| Compound | Case | Method | Remark | Segregation energy relative to the same defect in bulk NiSi (negative = favourable) [eV] |
|---|---|---|---|---|
| diffusion of the Si self-interstitial along the coincidence interface of Pnma NiSi(010) with two sheets of graphene | matched at 4:21 surface cells, rotated by 12.6°, graphene strained by 2.4% and 1% | rev-vdW-DF2 | the same calculation in r2SCAN missed its lab check; an idealized interface; the defect's lowest form includes an antisite, and might come apart | -2.73 |
| diffusion of the Si vacancy along the (101) twin boundary in MnP-type NiSi | - | DFT-r2SCAN | not checked against measurements | 0.07 |